DFT results

crystal; system; method; remark; P–H bond length [Å]; min. P-In bond distance [Å]; length of the longest phosphorus–indium bond [Å]
bare InP(110); "surface P atom (bonded to H and 3 In; 0.4 Å below the adsorbate-free surface's top heavy atom) beside the adsorbed product of the step MeOH → OMe* + H* (MeOH dissociates at a bond to H), coverage 0.68 per nm²"; r2SCAN+rVV10; the product may have lower forms; 1.42; 2.53; 2.64